crystal & space group & method & PBEsol bandgap without the f bands for the valence state in the Hubbard-I approximation [eV] \\
\hline
Sm₂Mg₃In & R-3m, #166 & PBEsol & 0.0 \\
Sm₃Bi₂ & I4/mmm, #139 & PBEsol & 0.0 \\
NpIr2Ge2 & P4/nmm & PBEsol & 0.0 \\
La₁₃Sm₃Mg₄Cu₄ & R3m, #160 & PBEsol & 0.0 \\